DFT results

B3N2As [I-4m2], +1.6% biaxial strain in the (001) plane / DFT-PBE / strain energy 6.675 meV per atom / average in-plane stress (tensile positive) 8.085 GPa
AlAs2B [R3m], under biaxial strain of -2.25% in the (0001) plane / DFT-PBEsol / mean atomic volume 17.5 Å^3/atom